DFT results

Crystal  System  Theory  Remark  Result
splitting of the silicon–hydrogen bond of Si(SiH3)3–H (a cluster mimicking silicon) by NH3 dissolved in water  microsolvated by 3 additional H2O, c(etchant) = 1 mol/L, direct path without an adduct  ωB97M-V/SMD//B3LYP-D4  this method missed its lab check  reactant complex (RC) electronic energy relative to infinitely separated reactants -23.4 kJ/mol; electronic energy change from the isolated reactants to the product complex -8.8 kJ/mol
amorphous In-Ga-O with In:Ga = 1:2  Ga atom (neighbours O at 1.84, 1.85, 1.88, 1.95 and 2.07 Å; nearest metal Ga at 2.84 Å), no defects, quench #4  r2SCAN ΔSCF  not checked against measurements; a learned potential made the glass  ΔBE(Ga 2p) relative to the Ga mean in the defect-free film -0.21 eV
amorphous Ga-Zn oxide (Ga:Zn = 5:1)  O atom (bonded to 3 Ga; 3.73 Å from the defect) at an O vacancy holding two H (charge +2; as one H on metal and a hydroxyl; the missing O was bonded to 3 Ga; nearest metals Ga at 1.6 Å, Ga at 2.6 Å, Ga at 3.0 Å, Ga at 3.3 Å and Ga at 3.3 Å)  r²SCAN  such values missed their lab check; a learned potential made the glass  ¹⁷O quadrupole coupling constant (C_Q) 6.92 MHz; quadrupolar asymmetry parameter η_Q 0.14
aqueous conversion of [Te(C2H3O2)(OH)3(H2O)] (distorted square pyramidal, singlet, ligand bound by 1 carboxyl O) to [TeO(C2H4O2)(OH)2] (seesaw, singlet, ligand bound by 1 carboxyl O, protonated at carboxyl O)  balanced by liquid water; ligand, in any protonation state: acetate  PBE0-D3(BJ)/SMD//B3LYP-D4 with no outer waters  not checked against measurements  ΔG° at 25 °C -3.1 kJ/mol
O vacancy in the interfacial region of orthorhombic HfO2(100) on amorphous SiO2  5.0 Å into the amorphous SiO2 from interface 1, total charge 0, reaction: Si-Si + a free H atom → Si• + H-Si, or a bridge of H  HSE06 + transition-state theory with a kT/h prefactor  one path at one site in one model; an end point may not be fully relaxed; may include a change elsewhere in the stack; more than one step, with one saddle converged; the path dips below its end; not checked against measurements  base-10 logarithm of the reverse rate constant (s⁻¹) including zero-point energy at 125 °C -1.2; base-10 logarithm of the reverse rate constant (s⁻¹) including zero-point energy at 400 °C 4.8
GaAlAs2 (space group P-4m2) with 6.25% of the As atoms replaced by O (1.4×10²¹ cm⁻³)  ordered alloy, periodic array of neutral dopants, at the undoped r2SCAN lattice, site symmetry mm2, no spin-orbit coupling  r²SCAN  not checked against measurements; another form is close in energy, and other methods may prefer it  ΔE_VBM (doped minus undoped, host cores aligned) -0.158 eV; valence-band-edge spectral weight after doping 79 %; oxygen character of the valence band edge 1.8 %; VB edge exchange splitting (minority spin minus majority spin) 0.025 eV
As dangling bond (backed by three Ga) with added OH near the interface of HfO2 on GaAs(110)  lower GaAs (110) face against HfO2, interface 2, 1.1 Å into GaAs  HSE  one site in one model; shallow levels aren't counted; a lower structure may be missing; the passivant doesn't stay bonded at the defect; the defect moves or rebonds away from this site; its depth differs with its charge  lowest-energy charge state with the Fermi level at the GaAs valence band edge -1 e; lowest-energy charge state with the Fermi level at the GaAs CBM -2 e
zincblende AlAs  Ni substitutional on Al, charge q = 0, 2S = 3, n_def = 1×10²⁰ cm⁻³  r2SCAN + T-matrix and Boltzmann transport  this method missed its lab check; leaves out scattering by the defect's spin or reorientation  mean phonon-defect scattering rate τ⁻¹ at 0.5 THz from the mass perturbation V_M alone 0.0029 ns⁻¹; mean phonon-defect scattering rate τ⁻¹ at 1 THz from the mass perturbation V_M alone 0.054 ns⁻¹; mean phonon-defect scattering rate τ⁻¹ at 1.5 THz from the mass perturbation V_M alone 0.38 ns⁻¹; mean phonon-defect scattering rate τ⁻¹ at 2 THz from the mass perturbation V_M alone 2.2 ns⁻¹; mean phonon-defect scattering rate τ⁻¹ at 3 THz from the mass perturbation V_M alone 15 ns⁻¹; mean phonon-defect scattering rate τ⁻¹ at 4 THz from the mass perturbation V_M alone 8.8 ns⁻¹
one hydrogen atom incorporated on the platinum sublattice of PtSi at 1.0 Å below the silicon-terminated (011) face  axis setting b < a < c, H sits beside the vacancy centre, formation of the vacancy included  rev-vdW-DF2  metastable, as the impurity lies lower away from the site  Δz of H from the topmost clean-surface atoms (positive outward) 0.04 angstrom; distance of H from the ideal lattice position 1.96 angstrom; r(H–nearest Si) 1.70 angstrom; r(H–nearest Pt) 1.80 angstrom; q_Bader(H) -0.36 e; largest atomic displacement in the host lattice 0.38 angstrom
reaction Ru(Me-amd)2(CO)2* → Ru(Me-amd)(CO)2* + Me-amd* on Ru(0001) precovered with 7.5 O per nm²  1.59 nm² cell, Me-amd: N,N'-dimethylacetamidinate  harmonic transition-state theory on r2SCAN+rVV10//rev-vdW-DF2  the same calculation in rev-vdW-DF2 missed its lab check on clean surfaces' barriers; the barrier may be far too high, as the path may not begin at the reactant's lowest pose; may be too fast, as any rise to the separated fragments isn't counted  log₁₀ of the forward rate constant k_f (s⁻¹) at 200 °C -4.3; log₁₀ of the forward rate constant k_f (s⁻¹) at 300 °C -0.9; log₁₀ of the forward rate constant k_f (s⁻¹) at 400 °C 1.5; log10 of the reactive uptake coefficient at 300 °C, excluding site blocking by the layer 0.0
inward migration of oxygen at the Si/Ti-terminated (0001) surface of Ti5Si3  O overlayer of areal density 4.2 nm⁻² (2 atoms per cell), most weakly held atom penetrating from its optimal site no more than 2.15 Å beneath the surface to its optimal site 2.15 to 4.3 Å beneath it, remainder left adsorbed  r2SCAN+rVV10 + harmonic transition-state theory on rescaled rev-vdW-DF2 geometries and vibrations  not checked against measurements; the slab may have a lower magnetic state  decimal logarithm of the rate constant k in reciprocal seconds at 200 °C -11.5; decimal logarithm of the rate constant k in reciprocal seconds at 300 °C -7.2; decimal logarithm of the rate constant k in reciprocal seconds at 400 °C -4.2
amorphous In-Ga oxide (In:Ga = 1:1)  Ga atom (with a share of the trapped electrons; neighbours O at 1.89, 1.93 and 1.96 Å; nearest metal In at 2.77 Å; 1.69 Å from the defect) at an O vacancy with one H 3.2 Å away (charge -1; as H on metal; the missing O was bonded to 3 In and 1 Ga; the metals nearest to the vacant site are Ga at 1.7 Å, In at 1.8 Å, In at 2.5 Å, Ga at 3.6 Å and Ga at 3.7 Å)  r²SCAN  not checked against measurements; a learned potential made the glass; metals trap two of the electrons, and in HSE06 such forms are almost never as stable as charge +1; without the cell's charged background, about 0.2 eV higher per unit of positive charge; with the core hole its sign may differ  Ga 1s XPS binding energy shift (initial-state approximation) referenced to the mean of all Ga sites in the defect-free film 0.06 eV; Ga 1s binding energy shift without final-state effects, relative to the same atom in the absence of the defect -0.24 eV